Calculated properties

Crystal	Symmetry	Theory	Magnetic moment [μB/atom]
Y8PdZn2	C2/m	DFT-r2SCAN	0.00
FeO<sub>3</sub>	C2/m	r2SCAN+U+rVV10	0.00